1. In-Ga-Zn oxide (amorphous, 5:1:3 metal atomic ratio), O atom (bonded to 3 In and 2 Zn at 2.04 to 2.56 Å), undefected host, quenched structure no. 2: HSE06 on r2SCAN geometries (remark: such values missed their lab check; a learned potential made the glass) ¹⁷O quadrupole coupling constant (C_Q) 0.93 MHz
2. Ga$_{2}$O$_{3}$ in the amorphous phase, O atom (bonded to 3 Ga; 2.55 Å from the defect) at an O vacancy holding one H (charge -1; as H on metal; the missing O was bonded to 3 Ga; nearest metals Ga at 1.8 Å, Ga at 1.9 Å, Ga at 2.4 Å, Ga at 3.3 Å and Ga at 3.6 Å): HSE06 on r2SCAN geometries (remark: such values missed their lab check; a learned potential made the glass; metals trap two of the electrons, and in HSE06 such forms are almost never as stable as charge +1) ¹⁷O quadrupole coupling constant (C_Q) 4.56 MHz